Simulation summary

[DFT (r2SCAN)] Ba2Pt5Ga4 (Fmmm), Si at the Ga position (Si_Ga), 1/12 substitution: lattice parameter a = 5.763 Å, b-axis lattice constant = 10.34 Å, lattice constant c = 15.23 Å, avg. dopant–NN distance (5 neighbors) = 2.439 Å, ΔV_atom/V_atom = -0.147 %
[SevenNet-l3i5 (machine-learned potential)] TiMo5PtAl (Pmm2), neutral antisite Al on the Ti sublattice (Al_Ti), 32-atom cell, chemical potentials of the pure elements: E_f = 0.75 eV
[rVV10] SnZrO3 (R-3), neutral O vacancy, 40-atom cell, from the pure elements: E_f = 5.62 eV
[DFT-LDA] In7GaAsSb7 (Cm), neutral antisite As on the In sublattice (As_In) (site 7 of 7), 48-atom supercell (remark: doubtful): total magnetization of the cell = 0.444 Bohr magnetons, maximum spin magnetic moment on a single atom = 0.101 Bohr magnetons
[hybrid DFT (HSE06)] Ta4SnC2As (P-6m2), Zr at the Ta position (Zr_Ta) (site 1 of 2), 1/16 substitution: DOS within ~0.4 eV of EF = 0.331 states/eV per atom
[r2SCAN+rVV10] orthorhombic perovskite scandium orthoaluminate, Mn at the Sc position (Mn_Sc), 1/8 substitution (remark: doubtful: the cell isn't fully relaxed): substitutional energy = 5.28 eV
[DFT (r2SCAN)] Fe6CoPd5 (Immm), (001)-oriented surface, film thickness 11.2 Å: net magnetic moment μ = 1.87 μ_B/atom
[HSEsol] Ca2WO5 (C2), (001)-oriented surface, film thickness 21.5 Å: E_vac − E_CBM = 1.32 eV
[r2SCAN+SOC] Y3As2Bi (P-3m1), (10-10) surface, 3.6 Å film (remark: doubtful: it includes the strain energy of another functional's geometry): specific surface energy = 1.42 J m-2
[TM] BaGa4O7 (Pmn2_1), Al at the Ga position (Al_Ga) (site 1 of 2), 1/16 substitution (remark: doubtful: it includes the strain energy of another functional's geometry): substitutional energy = -2.89 eV
[HISS] Ni8Al (I4/mmm), (001)-oriented surface, film thickness 7.0 Å (remark: doubtful: it includes the strain energy of another functional's geometry): specific surface energy = 1.24 J m-2
[MACE-MPA-0 (machine-learned potential)] Sc6GeTe5 (C2/m): ΔHf = -1.15 eV/atom
[HISS] Ba5SSe4 (Immm), (100) surface, 9.2 Å film: computed minimum direct band gap = 3.109 eV
[PBEsol+DMFT] Na2CoSe2 (Ibam) (remark: not the ground state): maximum long-time d-shell magnetic moment in the paramagnetic phase = 1.834 Bohr magnetons, largest equal-time local magnetic moment of any d shell = 2.062 Bohr magnetons
[M06-SX] Ti4AlCN2 (P6_3/mmc): DOS within ~0.4 eV of EF = 0.251 states/eV per atom
[PET-OMAD-S (machine-learned potential)] CaAg3In (I4mm), (100)-oriented surface, film thickness 4.1 Å: specific surface energy = 0.79 J m-2